polar orthorhombic (Pca21) ZrO2 with Y on 6.25% of the cation sites and V on 6.25% of the cation sites, stress-free, one quasi-random Zr28Y2V2O64 cell by r2SCAN+rVV10 → ECN(Y) 6.7, average first-shell bond length of Y 2.264 Å, ECN(Zr) 6.4, average first-shell bond length of Zr 2.133 Å, ECN(V) 4.6, average first-shell bond length of V 1.832 Å